Simulation summary

## TaLiO3 in Cmcm
DFT (PBE) results
lowest zone-center optical phonon frequency (negative if imaginary): 78.96 cm⁻¹
⟨ε∞⟩: 3.201
orientationally averaged refractive index in the long-wavelength limit: 1.789
experiment: TaLiO3 (R3c): electronic permittivity = 4.527 (single crystal, along c, 300 K, polarized infrared reflectivity), refractive index = 2.14 (single crystal)

## niggliite (SnPt), -3% uniaxial strain along [11-20]
DFT (PBEsol) results
lowest zone-center optical phonon frequency (negative if imaginary): 76.15 cm⁻¹

## ZrTaHfN3 in P3m1
PET-OMat-S (machine-learned potential) results
lowest zone-center optical phonon frequency (negative if imaginary): 99.50 cm⁻¹

## AlGaInSb3 in Imm2, -1% uniaxial strain along [001]
DFT (PBEsol) results
lowest zone-center optical phonon frequency (negative if imaginary): 40.96 cm⁻¹

## PbHfBa2O6 in P4/mmm
SevenNet-l3i5 (machine-learned potential) results
lowest zone-center optical phonon frequency (negative if imaginary): 69.83 cm⁻¹

## ordered AlP0.5As0.5 in P3m1, -1% biaxial strain in the (0001) plane
DFT-LDA results
lowest zone-center optical phonon frequency (negative if imaginary): 48.46 cm⁻¹
⟨ε∞⟩: 8.827
orientationally averaged refractive index in the long-wavelength limit: 2.971
ne − no: 0.018

## V3TaO8 in Pmmm
PET-OMat-S (machine-learned potential) results
lowest zone-center optical phonon frequency (negative if imaginary): -53.49 cm⁻¹

## alpha-GeTe in R3m, -1.5% biaxial strain in the (11-20) plane, other dimensions held
DFT (PBE) results
lowest zone-center optical phonon frequency (negative if imaginary): 90.42 cm⁻¹

## 1T-TiSe2 in P-3m1, +1% biaxial strain in the (0001) plane
DFT-LDA results
lowest zone-center optical phonon frequency (negative if imaginary): 143.2 cm⁻¹

## fluorite-type CoSi2 in Fm-3m
AM05 results
lowest zone-center optical phonon frequency (negative if imaginary): 352.4 cm⁻¹

## rutile HfO2 in P42/mnm
DFT (PBE) results
lowest zone-center optical phonon frequency (negative if imaginary): 89.97 cm⁻¹

## ordered PdGe0.5Si0.5 in P21
PET-OMat-S (machine-learned potential) results
lowest zone-center optical phonon frequency (negative if imaginary): 63.42 cm⁻¹

## ordered InP0.25As0.75 in P-43m, +1.6% uniaxial strain along [111], other dimensions held
PET-OMAD-S (machine-learned potential) results
lowest zone-center optical phonon frequency (negative if imaginary): 53.23 cm⁻¹

## Cu3Ni in Pm-3m
PET-OMAD-S (machine-learned potential) results
lowest zone-center optical phonon frequency (negative if imaginary): 177.4 cm⁻¹

## PtOTe in P3m1
rev-vdW-DF2 results
lowest zone-center optical phonon frequency (negative if imaginary): 102.2 cm⁻¹

## hexagonal GaN
DFT-LDA results
lowest zone-center optical phonon frequency (negative if imaginary): 137.8 cm⁻¹